Simulation summary

r2SCAN, from the Fermi surface gives LiMnSe2 [P-6m2] a mean plasma energy ħω_p of 3.23 eV.